Simulation summary

PBEsol run on SnGe5N8 (R-3m), -1% uniaxial strain along [1-100] finished: effective mass of electrons = 0.15 m_0
PBEsol run on InGaO3 (R3c), +3% biaxial strain in the (0001) plane, other dimensions held finished: effective mass of electrons = 0.14 m_0
r2SCAN+rVV10 run on In₂Ga₂AlP₅ (indium gallium aluminum phosphide) (No. 160), -3.6% equibiaxial strain in (0001), other strain components zero finished: effective mass of electrons = 0.35 m_0
LDA run on double perovskite YNaCs₂Cl₆ finished: effective mass of electrons = 1.31 m_0
PBEsol run on B8 BaO, -2.4% axial strain in the [1-100] direction (remark: doubtful) finished: effective mass of electrons = 0.52 m_0; vs lab value: unstrained BaO (phase not stated): electron mass = 0.59 m_e (600 K, Hall mobility)
PBEsol+D3(BJ) run on SnSiO₄ (No. 5), under 3 GPa finished: effective mass of electrons = 0.72 m_0
GFN1-xTB (tight binding) run on GeSi₉ (No. 8), under 3 GPa (remark: doubtful) finished: effective mass of electrons = 0.35 m_0
LDA run on MgZnGe2O6 (R3), on the lattice of MgZnSn2O6 finished: effective mass of electrons = 0.22 m_0
PBEsol run on Sn2GeSi5 (Cmm2) (remark: doubtful: the gap is so narrow that the bands may be inverted) finished: effective mass of electrons = 0.35 m_0
r2SCAN+rVV10 run on GaAlAsP (No. 25), +2.4% equibiaxial strain in (010), other strain components zero (remark: doubtful) finished: effective mass of electrons = 0.34 m_0
PBEsol run on RbMg₄ScAs₄ (rubidium magnesium scandium arsenide) (No. 10), (001) in-plane biaxial strain of +2% (remark: doubtful) finished: effective mass of electrons = 0.42 m_0
PBE run on KHAs₂O₆ (No. 14), (100) in-plane biaxial strain of +2.4% finished: effective mass of electrons = 0.55 m_0
PBEsol run on TaNbO₅ (tantalum niobium oxide) (No. 10), (010) in-plane biaxial strain of -0.5% (remark: doubtful) finished: effective mass of electrons = 0.63 m_0
PBE run on Na2SnMoO6 (R-3) finished: effective mass of electrons = 0.55 m_0
PBEsol run on Ba2LaAg5S6 (C2/m) finished: effective mass of electrons = 0.54 m_0
WC run on WSe₂ (tungsten selenide), 2D sheet, biaxially strained in plane by +1% finished: effective mass of electrons = 0.30 m_0
rSCAN run on Cs₃TaNb₂O₉ (cesium tantalum niobium oxide) (No. 99) finished: effective mass of electrons = 0.52 m_0
r2SCAN+rVV10 run on MgSn₃Cd₂O₆ (magnesium tin cadmium oxide) (No. 99), under 3 GPa (remark: doubtful: the gap is so narrow that the bands may be inverted) finished: effective mass of electrons = 1.22 m_0
r2SCAN run on BaTi₂O₅ (barium titanium oxide) (No. 5), (100) in-plane biaxial strain of -1.2% finished: effective mass of electrons = 1.01 m_0
LDA run on ScYAl₂O₆ (scandium yttrium aluminum oxide) (No. 164), (11-20) in-plane biaxial strain of +0.8% finished: effective mass of electrons = 0.43 m_0
GLLB-SC run on HgNBr (P21/c), at 4 GPa finished: effective mass of electrons = 0.29 m_0
PBEsol run on AlGa₃O₆ (aluminum gallium oxide) (No. 146), (10-10) in-plane biaxial strain of +1.6% finished: effective mass of electrons = 0.26 m_0
LDA run on ZrSi₃C₄ (No. 156) finished: effective mass of electrons = 0.65 m_0
r2SCAN run on SnGeSi₂O₈ (No. 71), +2% strain along the [100] axis, no transverse cell relaxation finished: effective mass of electrons = 0.31 m_0